First-principles data

| Compound | Symmetry | Case | Functional | Average DOS within approximately ±0.2 eV of the Fermi level [states/eV per atom] |
|---|---|---|---|---|
| WMoGeSi3 | P4mm | +2.25% biaxial strain in the (001) plane | DFT (LDA) | 0.113 |